Task: estimate the HSE result for KV2Br3Cl3 (space group Cm, #8).
Answer: calculated VBM–CBM gap 0.00 eV

Q: What does r²SCAN+SOC give for ScAgZn4 (space group P63mc) (remark: doubtful: it includes the strain energy of another functional's geometry)?
A: The ΔH_mix relative to ScZn2 (P63/mmc) and AgZn2 (P63/mmc) is -7.374 meV/atom.

Task: estimate the PET-OMat-S (machine-learned potential) result for a neutral Sn monovacancy (V(Sn)) in NaBaAgSnS4 (space group I-4, #82) (32-atom cell, μi = μi(pure element)).
Answer: formation enthalpy 5.04 eV

Task: estimate the r²SCAN result for Cd-site In (In(Cd)) (site 3 of 3) in MgCd3Te4 (space group Pm, #6) (substituted fraction x = 1/12) (remark: doubtful: the moment doesn't fit the electron count, so bands are partly filled on this k-mesh).
Answer: total spin moment ms of the cell 0.750 μ_B and largest on-site spin moment 0.186 μ_B

Task: estimate the DFT-LDA result for a neutral Ga-on-Te antisite (Ga(Te)) (site 2 of 3) in Ga4Se3Te3 (space group Cm, #8) (supercell size: 30 atoms) (remark: doubtful).
Answer: total spin moment ms of the cell 0.251 μ_B and largest on-site spin moment 0.045 μ_B

Task: estimate the optB88-vdW result for neutral O at an interstitial site (O(i)) in Y6AsSe5 (space group C2/m, #12) (36-atom cell, μi = μi(pure element)) (remark: doubtful: it includes the strain energy of another functional's geometry).
Answer: formation enthalpy -4.56 eV

Q: What does HSE give for Sn-site Pb (Pb(Sn)) in La8CuSn2 (space group P-1, #2) (substituted fraction x = 1/6)?
A: The electronic density of states near the Fermi level (within about 0.4 eV) is 0.817 states/eV per atom.

Task: estimate the GGA-PBEsol result for the (110) surface of HfTiSe4 (space group Imma) (10.3 Å film).
Answer: ionization potential 5.46 eV

Task: estimate the HSE result for a neutral Li interstitial in tetragonal PdO (space group P42/mmc) (32-atom cell, O-rich) (remark: doubtful: it includes the strain energy of another functional's geometry).
Answer: formation enthalpy -0.09 eV

Task: estimate the r²SCAN result for a ZrInAl2(100) slab (space group I-4m2, #119) (film 8.0 angstroms in thickness).
Answer: E_vac − EF 4.23 eV

Q: What does mBEEF give for the (11-20) surface of YZrN2 (space group R-3m) (13.2 Å film)?
A: The E_vac − EF is 2.35 eV.

Task: estimate the GGA-PBEsol result for Sr3Ag2Zn2P4 (space group P-3m1, #164).
Answer: length of lattice vector a 4.243 Å and c 15.20 Å

Q: What does GGA-PBEsol give for the (110) surface of Y2AuAg3 (space group P4mm) (10.4 Å film)?
A: The E_vac − EF is 3.70 eV.

Q: What does HISS give for Mg3La3Ir2Au (space group P31m)?
A: The electronic density of states near the Fermi level (within about 0.4 eV) is 0.542 states/eV per atom.

Q: What does GGA-PBEsol give for Hf3NbAl2C2 (space group P3m1, #156)?
A: The bulk modulus is 154 GPa.

Task: estimate the r²SCAN+SOC result for BaSrPdAg3Ga4 (space group I212121, #24) (remark: doubtful: it includes the strain energy of another functional's geometry).
Answer: ΔH_mix relative to Ba2PdAg3Ga4 (P-4m2) and Sr2PdAg3Ga4 (P-4m2) -1.213 meV/atom

Task: estimate the GGA-PBEsol result for a film with its surfaces parallel to the (001) planes of HfSi (hafnium monosilicide) (approximately 8 Å thick).
Answer: length of lattice vector a 3.765 Å, unit-cell parameter b 6.841 Å, avg. NN distance rNN 2.535 Å and distance between the outermost atomic planes 6.760 Å

Q: What does r²SCAN give for In substituting for Sn in D019 Ti3Sn (space group P63/mmc) (1 in 6)?
A: The ΔE_sub is 0.51 eV.

Q: What does r²SCAN give for S-site As (As(S)) (4-fold site) in CaBiS2Br (space group C2/m, #12) (substituted fraction x = 1/12)?
A: The length of lattice vector a is 13.46 Å, the unit-cell parameter b is 4.071 Å, the c is 10.28 Å, the average bond length at the dopant site (4 nearest neighbors) is 2.913 Å and the relative change in volume per atom is 1.940 %.

Task: estimate the DFT-LDA result for a neutral Ca-on-La antisite (site 1 of 2) in CaLa2Se4 (space group P2/m) (28-atom cell).
Answer: calculated max. energy gap near EF 1.079 eV and calculated electronic gap between occupied and empty levels 0.000 eV

Q: What does r²SCAN give for MgMnNi2N (space group P4/mmm)?
A: The net spin moment is 0.71 μB/atom.

Task: estimate the rVV10 result for Ag-site Ru (Ru(Ag)) in AgNCO (space group P21/m, #11) (substituted fraction x = 1/8).
Answer: total spin moment ms of the cell 3 μ_B and largest on-site spin moment 2.022 μ_B

Task: estimate the HSEsol result for ZrV4IrGa2 (space group I4/mmm).
Answer: calculated VBM–CBM gap 0.00 eV

Task: estimate the BEEF-vdW result for WHfS4 (space group C2/m, #12).
Answer: electronic density of states near the Fermi level (within about 0.4 eV) 0.519 states/eV per atom

Q: What does r²SCAN+D3(BJ)-ATM give for an isolated sheet of HfTaSe2Te2 (space group C2/m, #12) (1L)?
A: The cleavage energy is 0.31 J m-2.

Task: estimate the MVS result for the (110) surface of HfAuCuZn (space group F-43m) (8.9 Å film).
Answer: E_vac − EF 4.35 eV

Task: estimate the r²SCAN+D3(BJ) result for VCl3 (vanadium(III) chloride) (space group P-31m, #162).
Answer: net spin moment 0.50 μB/atom

Q: What does r²SCAN give for Se-site As (As(Se)) in Cu2InAlS2Se2 (space group C2, #5) (substituted fraction x = 1/10)?
A: The total spin moment ms of the cell is 0.935 μ_B and the largest on-site spin moment is 0.145 μ_B.

Q: What does HSE give for the (100) surface of V3Ru4Ni (space group I4/mmm) (8.4 Å film)?
A: The electronic density of states near the Fermi level (within about 0.2 eV) is 0.660 states/eV per atom.

Q: What does rSCAN give for an antifluorite magnesium germanide(110) slab (space group Fm-3m, #225) (film 9.0 angstroms in thickness)?
A: The EA is 3.48 eV.

Task: estimate the r²SCAN result for InSbO4 (indium antimonate) (space group Cmmm, #65).
Answer: V/N 12.3 Å^3/atom

Q: What does CHGNet 0.3.0 (machine-learned potential) give for Hf13Re2Te10 (space group C2/m, #12) (mid pair) (remark: doubtful: it includes the strain energy of another functional's geometry)?
A: The pair association energy (negative favors association) is 0.028 eV.